Calculated properties

reaction 27 Mo(s) + MoH2(EtCp)2(g) → 14 Mo2C(s) + 10 H2(g) by optB88-vdW//rev-vdW-DF2 (remark: this method missed its lab check, putting depositions too far uphill) → electronic reaction energy ΔE$_r$ -6.74 eV, reaction free energy ΔG(T = 200 °C, p$_i$ = 1 bar for each gas) -14.11 eV, reaction free energy ΔG(T = 300 °C, p$_i$ = 1 bar for each gas) -15.15 eV, reaction free energy ΔG(T = 400 °C, p$_i$ = 1 bar for each gas) -16.23 eV